[r2SCAN] monoclinic MgHf2N [No. 12]: mean distance from the Hf site to its 3 nearest neighbours = 2.230 Å